Calculated properties

| Crystal | Space group | Case | Method | Mean nearest-neighbour distance [Å] | Separation of the film's two opposite outermost atomic planes [Å] | Shortest interatomic distance [Å] |
|---|---|---|---|---|---|---|
| Be3ZnS2Te2 | R3m | (11-20) surface, 5.8 Å film | GGA-PBE | 2.210 | 4.407 | 2.014 |